PBEsol run on single Ni adatom at a type-A step edge (square microfacet) of Re(0001) finished: ΔE(terrace → step foot) = -0.976 eV
PBEsol run on a single Pd adatom at a B step (with a triangular microfacet) of Cu(111) finished: ΔE(terrace → step foot) = -0.880 eV